Calculated properties

We ran SevenNet-0 (machine-learned potential) on CuSc2O (R3m, No. 160) (+3% biaxial strain in the (0001) plane, other dimensions held) and found that its lowest zone-centre optic mode frequency (negative when imaginary) is 120.7 cm-1.